First-principles data

We ran r2SCAN on the (0001) surface plane of CrB₂ in P6₃/mmc, #194 (terminated by 2 B over Cr) and found that its workfunction is 6.4 eV. In experiments on CrB2 (P6/mmm), the work function is 3.18 eV (extrapolated to 0 K from linear high-temperature dependence).

We ran r2SCAN on the (021) surface of Ti3GaC in Cmcm (ending in half a plane of Ti over Ga) and found that its workfunction is 3.9 eV.

We ran r2SCAN on the (100) surface of Sc6MgIn in P4/mmm (ending in Sc2MgIn over 4 Sc) and found that its workfunction is 3.2 eV.

We ran r2SCAN on the (100) surface of CrCoP in Pnma (ending in half a plane of Cr over Co) and found that its workfunction is 4.0 eV.

We ran r2SCAN on the (0001) surface plane of SrGaGe in P6₃/mmc, #194 (terminated by half a plane of Sr over Ge) and found that its workfunction is 2.5 eV.

When the (101) surface plane of Nd2CuO4-type La₂PdO₄ (terminated by half a plane of O over La) is calculated with r2SCAN, the workfunction is 4.2 eV.

When the (100) surface plane of Sc₂MgSi₂ in P4/mbm, #127 (terminated by Si over Sc) is calculated with r2SCAN, the workfunction is 4.2 eV.

We ran r2SCAN on the (110) surface plane of Fe₄Pt in I4/m, #87 (terminated by Fe over Pt) and found that its workfunction is 4.2 eV.